{"compound": "La₆In₂N", "space_group": "Fm3̄m", "method": "PET-OMat-S (machine-learned potential)", "mean atomic volume [Å³ per atom]": 30.3}